Computed values

PBEsol (partly with r2SCAN force constants) + T-matrix and Boltzmann transport gives a H(O) center in wurtzite BeO [P6₃mc, #186] (1E20 defects/cm3 of charge -1, H shifted off its lattice site (interstitial-like, adjacent vacancy), phonon scattering by carriers not included) (remark: the same calculation in r2SCAN missed its lab check on dopants that give free carriers; the defect's scattering is probably a little low) a ⟨τph-def⁻¹⟩ at 3 THz of 1.8 ns⁻¹, a ⟨τph-def⁻¹⟩ at 4 THz of 6.8 ns⁻¹, a ⟨τph-def⁻¹⟩ at 6 THz of 53 ns⁻¹, a ⟨τph-def⁻¹⟩ at 8 THz of 100 ns⁻¹, a ⟨τph-def⁻¹⟩ at 12 THz of 150 ns⁻¹ and a ⟨τph-def⁻¹⟩ at 16 THz of 160 ns⁻¹. HSE06 (partly with r2SCAN force constants) + T-matrix and Boltzmann transport gives a Se(Ge) center in zinc-blende GeSi (ordered cell, 1 × 10²⁰ defects per cm³, each with charge +1 and 1 unpaired spin, no phonon scattering by free carriers) (remark: the same calculation in r2SCAN missed its lab check on dopants that give free carriers; leaves out scattering by the defect's spin or reorientation; from a small supercell, whose images affect the defect strongly; the real, disordered material conducts heat much less well) a ⟨τph-def⁻¹⟩ at 0.5 THz of 0.089 ns⁻¹, a ⟨τph-def⁻¹⟩ at 1 THz of 1.7 ns⁻¹, a ⟨τph-def⁻¹⟩ at 1.5 THz of 13 ns⁻¹, a ⟨τph-def⁻¹⟩ at 2 THz of 82 ns⁻¹, a ⟨τph-def⁻¹⟩ at 3 THz of 70 ns⁻¹ and a ⟨τph-def⁻¹⟩ at 4 THz of 43 ns⁻¹.